DFT results

With r2SCAN with HSE06 band edges, we obtain for Mg on K's site in perovskite KMgF3 in Pm-3m a transition level ε(+/0) measured from the VBM of 7.53 eV, a transition level ε(+/0) measured down from the CBM of 2.08 eV, a transition level ε(0/-) measured from the VBM of 8.36 eV and a transition level ε(0/-) measured down from the CBM of 1.24 eV. Calculations on P on Si's site in CaSi(BO3)2 in R-3 with r2SCAN with HSE06 band edges yield a transition level ε(+/-) measured from the VBM of 5.35 eV and a transition level ε(+/-) measured down from the CBM of 2.50 eV. Calculations on a vacancy of Se next to a vacancy of Zn in zinc-blende ZnSe in F-43m with r2SCAN yield a transition level ε(0/2-) measured from the VBM of 1.64 eV. With PBE0, we obtain for the B_{Be}–B_{Be} center in α-BeO (remark: the host may rearrange around B_Be–B_Be(-4); B_Be–B_Be(-4) may not be converged) a transition level ε(2-/4-) measured from the VBM of 8.22 eV. With HSE06, we obtain for Cu_{Be} in K4BeP2 in R-3m (remark: further charges may be stable) a transition level ε(+/0) measured from the VBM of 0.01 eV, a transition level ε(+/0) measured down from the CBM of 1.88 eV, a transition level ε(0/-) measured from the VBM of 1.11 eV and a transition level ε(0/-) measured down from the CBM of 0.78 eV. With r2SCAN+rVV10 with HSE06 band edges, we obtain for F_{S} in AgCdInS3 in Cm (site 2a: 0.5 0 0.25) a transition level ε(+/0) measured from the VBM of 1.23 eV and a transition level ε(+/0) measured down from the CBM of 0.02 eV. Calculations on Mg on Al's site in GaAlO3 in R32 with r2SCAN with HSE06 band edges yield a transition level ε(0/-) measured from the VBM of 1.19 eV and a transition level ε(0/-) measured down from the CBM of 4.84 eV. With DD-RSH-CAM, we obtain for Cl_{Se} in CuP2Se in Pbca (remark: further charges may be stable) a transition level ε(0/-) measured from the VBM of 0.68 eV and a transition level ε(0/-) measured down from the CBM of 0.83 eV.